HSE06 predicts that CdZn7O8 (space group P3m1) has a calculated energy band gap of 1.72 eV.

PBEsol predicts that orthorhombic calcium lead tin telluride CaPbSn$_2$Te$_4$ (space group Imma, #74) (Imma order with 62% unlike pairs) has a calculated energy band gap of 0.17 eV.

HSE06 predicts that Ca2LiIn3Al4 (space group P-4m2) has a calculated energy band gap of 0.00 eV.

HSE06 gives monoclinic ordered PbS$_{0.25}$Se$_{0.25}$Te$_{0.5}$ (space group C2, #5) (remark: doubtful: the cells may differ in a second way, such as a distortion that only some of them made, so their differences needn't come from the stated change) a calculated energy band gap of 0.97 eV.

HSE06 gives TiAl2 (space group Cmmm) (at 6 GPa) a calculated energy band gap of 0.00 eV.

rev-vdW-DF2 gives monoclinic lead sulfide PbS$_3$ (space group P2$_1$/m, #11) (at 6 GPa) a calculated energy band gap of 0.00 eV.

HSE12s gives orthorhombic manganese hafnium tungsten oxide Mn$_2$HfWO$_8$ (space group Cmmm, #65) a calculated energy band gap of 2.69 eV.

HSEsol gives tetragonal CsRb$_2$PO$_4$ (space group I$\bar{4}$2m, #121) a calculated energy band gap of 5.14 eV.

rev-vdW-DF2 predicts that rhombohedral Sb$_2$B$_3$N$_3$P$_2$ (space group R3m, #160) has a calculated energy band gap of 0.00 eV.

HSEsol gives BaSrPt2Zn3 (space group Cm) a calculated energy band gap of 0.00 eV.

HISS gives orthorhombic intermetallic MgSc$_5$Mn$_3$Ni$_3$ (space group Imm2, #44) a calculated energy band gap of 0.00 eV.

WC gives rhombohedral intermetallic ZrNb$_3$Os (space group R3m, #160) a calculated energy band gap of 0.00 eV.

r2SCAN gives tetragonal intermetallic MnCu$_{14}$Sn (space group P4/mmm, #123) (on the lattice of MnNi14Sn) a calculated energy band gap of 0.00 eV.

PBEsol predicts that Na3AsS4 (space group Pmn21) (on the lattice of Ag3AsS4) has a calculated energy band gap of 1.62 eV.

LDA gives WSnPt2S8 (space group C2/m) a calculated energy band gap of 0.00 eV.

PBEsol gives Zn4P2ClI (space group R-3m) a calculated energy band gap of 0.00 eV.